Formula; System; Method; Remark; O 1s BE shift (initial state only) vs. mean O BE of the defect-free film [eV]; Initial-state oxygen 1s core-electron binding energy minus that of the same atom without the defect [eV]
non-crystalline InGaZnO₄; "O atom (bonded to 1 In, 1 Ga and 1 Zn; 1.73 Å from the defect) at an O vacancy holding two H (charge +2; as one H on metal and a hydroxyl; the missing O was bonded to 2 In, 1 Ga and 1 Zn; nearest metals In at 2.0 Å, Zn at 2.1 Å, Ga at 2.3 Å, In at 2.8 Å and Zn at 3.2 Å)"; r²SCAN; "not checked against measurements; a learned potential made the glass; without the cell's charged background, about 0.2 eV higher per unit of positive charge; with the core hole its sign may differ"; 0.16; 0.43